Calculated properties

According to r2SCAN + T-matrix and Boltzmann transport, P on B's site in cubic BAs (F-43m) (charge +2, no free-carrier scattering) (remark: this method missed its lab check on dopants that give free carriers) has a κ_lat(300 K) at a defect concentration of 1×10¹⁷ cm⁻³ of 1440 W m⁻¹ K⁻¹, a κ_ph (T = 300 K, n_def = 1 × 10¹⁸ cm⁻³) of 1320 W m⁻¹ K⁻¹, a κ_ph (T = 300 K, n_def = 1 × 10¹⁹ cm⁻³) of 824 W m⁻¹ K⁻¹, a phonon thermal conductivity at 300 K and a defect density of 1 × 10²⁰ cm⁻³ of 290 W m⁻¹ K⁻¹ and a 300 K lattice thermal conductivity at a defect density of 1E21 cm-3 of 103 W m⁻¹ K⁻¹. At the LAK with a full core hole on r2SCAN geometries level, an O atom (neighbours Ga at 1.86 Å (which has 4 O), Zn at 1.91 Å (4 O), In at 2.13 Å (3 O); 3.41 Å from the defect) at an O vacancy (charge 0; the missing O was bonded to 1 In, 1 Ga and 2 Zn; nearest metals In at 1.5 Å, Zn at 2.2 Å, Zn at 2.3 Å, Ga at 2.7 Å and Zn at 3.5 Å) in a-InGaZnO (In:Ga:Zn = 1:1:2) (smeared by 1 eV, energy axis anchored to the peak position measured for ZnO) (remark: not checked against measurements; a learned potential made the glass) shows a peak absorption cross section at the oxygen K edge (1st peak out of 5) of 1.01 Mb, an O K-edge XANES peak height (absolute cross section, 2nd of 5 peaks) of 1.01 Mb, an oxygen K-edge X-ray absorption cross section at peak 3 of 5 of 1.01 Mb, an O K-edge XAS peak cross-section (peak 4 of 5) of 0.42 Mb and an O K-edge XAS peak cross-section (peak 5 of 5) of 0.41 Mb. At the ωB97X-D3(BJ) level, gaseous TiCl2(OH)2⁻ (doublet, anion of: dichlorodihydroxotitanium) shows a Hirshfeld charge on Ti of 0.35 e, a q_Hirshfeld per Cl atom of -0.40 e, a Hirshfeld q(OH) per ligand of -0.27 e, a Hirshfeld spin density on Ti of 0.90, a Hirshfeld spin density on each chlorine atom of 0.04 and a spin population on each coordinated hydroxide from Hirshfeld analysis of 0.01. At the r2SCAN+rVV10 level, the reaction Si-H + H2O → Si-OH + H2 of one molecule with one Si-H bond in amorphous SiC:H dielectric whose H atomic fraction is 42% (represented by Si₄₀C₄₄H₆₀) (cleavage of one 1.49 Å bond chosen for a low-lying product, between an attacked Si bonded to 1 H and 3 C and a leaving H bonded to 1 Si) (remark: barely checked against measurements; the glass is a bond-switching model; probably about 0.2 eV too low, to judge by coupled cluster on molecules) shows a transition state energy E_TS (referenced to the free gas and pristine glass) of 1.50 eV and an activation barrier ΔE‡ referenced to the molecule's most stable precursor state at the bond of 1.92 eV. According to DD-r2SCAN, N on C's site next to interstitial H in C (Fd-3m) (in its lowest form at each charge) has an Ω_rel at q = 0 of 4.6 Å3, a slope of the defect formation energy versus biaxial strain in the (001) plane (tensile positive) for charge state 0 of -241 meV/%, a strain derivative of the defect formation energy for uniaxial stress along [110] (tensile strain positive), charge state 0, minimum over defect orientations of -263 meV/% and a strain derivative of the defect formation energy for uniaxial stress along [110] (tensile strain positive), charge state 0, maximum over defect orientations of 25 meV/%. According to r2SCAN+rVV10, SF₆ on Ru(0001) bearing a (2×2) quarter layer of O at hcp sites (molecularly adsorbed at 0.99 per nm²) (remark: at best metastable, as a reacted form is lower in r2SCAN+rVV10) has an adsorbate charge state from Bader charge analysis (net charge, electron gain negative) of -0.04 e and a work function change upon adsorption of -0.30 eV. At the optB88-vdW//r2SCAN+rVV10 level, (dimethylamino)trimethylsilane adsorbed on pristine (100) surface of TiN (1.16 nm² supercell) (remark: not checked against measurements) shows an adsorption energy for molecular (undissociated) adsorption, negative if favorable of -1.16 eV. According to r2SCAN+rVV10//rev-vdW-DF2, the reaction N2* → 2 N* on Mo(110) precovered with 7.1 NH per nm² (1.12 nm² cell) (remark: the same calculation in rev-vdW-DF2 missed its lab check on clean surfaces' barriers; the layer has a lower arrangement that the search missed; the layer rearranges into a higher form than its reference, and a lower one may exist; the search may have missed a lower arrangement of the layer; any barrier to entering the layer is left out) has an E_a,app (from the gas-phase reactant) of -0.44 eV. At the r2SCAN+rVV10 level, the reaction SiH2Cl* → SiH2* + Cl* (decomposition of an adsorbed fragment; the group's Cl moves to a surface Si atom that is three or more bonds from its site, and its Si atom bonds to a surface Si atom that is bonded to its site) at two neighbouring rebonded atoms at a step's foot (Si-SiH2Cl and Si-Cl) on otherwise clean Si(001)-2×1 with rebonded SB steps (4.73 nm² cell) (remark: this method missed its lab check on barriers; a bare dimer is flat rather than buckled in some state; its electronic state is in doubt; the steps were kept buckled, though a level form with spins is lower in some methods) shows an E_a of 0.90 eV and an E_a,rev of 1.49 eV. According to r2SCAN ΔSCF, the point defect Sn_{Ga} in ZnGaInO₄ (P2/m) (Ga and Zn ordered in rows, charge +1, atom: Ga with 5 O at 1.88 to 2.25 Å, 3.2 Å from the defect) (remark: such values missed their lab check, which had only other elements) has a Ga 2p binding energy shift with respect to the pristine bulk of 0.54 eV, an initial-state contribution to the Ga 2p core-level shift relative to the perfect crystal of 0.54 eV and a final-state relaxation contribution to the Ga 2p BE shift from the perfect-lattice value of 0.00 eV. At the r2SCAN with semicore states level, an O atom (bonded to 2 Ga and 2 Zn at 1.89 to 2.05 Å) in a-InGaZnO (In:Ga:Zn = 2:1:1) (defect-free quenched configuration #4) (remark: such values missed their lab check; a learned potential made the glass; the sign means little, as η is near 1) shows a ¹⁷O quadrupolar coupling constant C_Q of -2.77 MHz. According to r2SCAN meta-GGA, the Si_{Zr}-Oᵢ complex in monoclinic ZrO₂ (P2₁/c) (charge 0, at a 3-fold site of O, C1 symmetry, atom: the defect's O, with 1 O, 1 Si and 1 Zr as neighbours) (remark: the structure may be metastable in r2SCAN) has an Einstein wavenumber ν̃_E in the stiffest direction with the remaining atoms held fixed of 749 cm⁻¹, a single-atom vibrational frequency along the axis of intermediate stiffness with all other atoms frozen of 519 cm⁻¹ and an Einstein wavenumber along the softest principal axis (all other atoms fixed) of 292 cm⁻¹. At the harmonic transition-state theory on RPBE//rev-vdW-DF2 level, cleavage of fluorine from surface-bound SiCl₃F, with SiCl₃ and F both staying adsorbed, on TaSi₂(101̄2) terminated by silicon (remark: the saddle is mainly another motion than the bond's breaking; the reactant is unbound in this method, so this means little) shows a log10 of the forward rate constant in s⁻¹ at 200 °C of 2.8, a log10 of the forward rate constant in s⁻¹ at 300 °C of 4.4 and a log10 of the forward rate constant in s⁻¹ at 400 °C of 5.5. According to one-shot HSE06 on r2SCAN+rVV10 orbitals and geometries, a freestanding (101)-oriented tetragonal Hf₀.₅Zr₀.₅O₂ (P42/nmc) thin film with a thickness of 6 cation layers (indexed on a 3.6 × 3.6 × 5.2 Å cell, Hf and Zr in alternate planes, bare, doped with 2 La for Hf and 1 O vacancy per 45 Å² cell, dopants in the second cation layer) (remark: not checked against measurements; the doped film is only metastable) has a solution energy (hexagonal La₂O₃ consumed, monoclinic HfO₂ formed) of -0.505 eV per La. According to DFT-LDA, In-doped wurtzite AlN with In on 33.3% of cation sites ((0001) film, ε_xx = ε_yy = -1%, single SQS cell (Al₃₂In₁₆N₄₈), lowest unconstrained switching pathway found, 48 f.u. switched) (remark: not checked against measurements) has a barrier height for polarization switching of 101.9 meV per formula unit. According to rev-vdW-DF2, Al(C₂H₅)(CH₃) adsorbate on Al₃Ta(110), Al-terminated has a sum of net atomic Bader charges over the adsorbate of 0.01 e, a ΔΦ_ads at an area of 1.4 nm² per adsorbate of 0.09 eV and a highest harmonic vibrational frequency of the adsorbate of 2990 cm⁻¹. At the scalar-relativistic Hartree-Fock level, a pair of neutral Al and Cr atoms in vacuum (lowest state found, E(AB) − E(A) − E(B)) (remark: not checked against measurements) shows an interatomic potential energy U(r) at r = 1.6 Å of 7.509 eV, an interatomic potential energy U(r) at r = 1.8 Å of 3.914 eV, an interatomic potential energy U(r) at r = 2 Å of 1.853 eV, an interatomic potential energy U(r) at r = 2.2 Å of 0.724 eV and an interatomic potential energy U(r) at r = 2.4 Å of 0.163 eV. According to rev-vdW-DF2 on r2SCAN+rVV10 geometries, isolated gold atom on a free-standing hexagonal BN monolayer with a quadruple vacancy, formed by removing one B atom and the three atoms bonded to it (remark: not checked against measurements; leaving the opening costs more) has an out-of-plane migration barrier through the layer from the landing site of 0.19 eV. At the PBEsol on rescaled r2SCAN geometries level, a free-standing 2.28 nm thick (001) film of TaP (I41md) (16 atomic layers, unlike faces with the top one Ta-terminated, 300 K, current along the more conductive in-plane <100> axis) (remark: not checked against measurements; functionals differ widely on its moments) shows a ballistic conductance per unit width of 11.9 G₀/nm, a ballistic conductance per unit cross-sectional area of 0.408 ×10¹⁵ S/m², a ballistic conductance per unit area relative to bulk of 8.01 and an electrical conductivity normalized to the bulk value for the same constant relaxation time of 5.85. At the r2SCAN with semicore states level, the 24 Ga atoms in amorphous Ga-Zn oxide (Ga:Zn = 1:2) (defect-free, quenched sample 1) (remark: such values missed their lab check; a learned potential made the glass) shows a mean absolute ⁷¹Ga quadrupolar coupling constant C_Q over all sites of 16.1 MHz, a site-averaged magnitude of the ⁷¹Ga NMR quadrupolar coupling C_Q (21 sites with 4 O in the first coordination shell) of 16.1 MHz and a site-averaged magnitude of the ⁷¹Ga NMR quadrupolar coupling C_Q (3 sites with 5 O in the first coordination shell) of 16.4 MHz. At the ωB97M-V/SMD//B3LYP-D4 level, neutral Y–O bond hydrolysis in Y(OH)₂(H₂O)–OY(OH)₂(H₂O) (Y₂O₃ cluster model) in water (hydrolytic cleavage in neat water with 3 additional explicit waters) (remark: this method missed its lab check; rough, as its top isn't a saddle; the metal has fewer neighbors than in many solids, so may react far more easily than its film; the metal may hold too few waters; ωB97M-V's barriers on metals are below measured ones; forms with a further bridge, which can be much lower, were left out) shows a contribution of the gas-phase electronic energy to Δ‡G at T = 25 °C of 17.5 kJ mol⁻¹, an implicit-solvent correction to the activation free energy at 25 °C of 21.1 kJ mol⁻¹, a ΔZPE‡ at 25 °C of 2.2 kJ mol⁻¹, a thermal enthalpy contribution to the Gibbs free energy of activation at 25 °C of -0.7 kJ mol⁻¹ and an entropic contribution (−TΔS‡) to the Gibbs free energy of activation at 25 °C of -1.1 kJ mol⁻¹. At the RPBE at r2SCAN's lattice level, the B_{Si}-F_{O} complex in alpha-quartz SiO₂ (P3₂21) (charge 0, C1 symmetry, local vibrational mode: the 2nd highest of 5) (remark: its lab check passed, but had no case like this) shows a vibrational frequency in the harmonic approximation of 1295 cm⁻¹. At the HSE06 hybrid DFT level, an adatom of Au on the S face on free-standing monolayer MoSSe (Janus 2H) (remark: not checked against measurements) shows an E^f[D^0] with fcc Au as the Au reservoir of 2.44 eV. According to ωB97M(2)//PBE0-D3(BJ), the gas-phase reaction [GaEt3]2 → 2 GaEt3 (remark: the dimer is a loose pair) has a reaction enthalpy for dissociation at 298 K of 25.7 kJ mol⁻¹.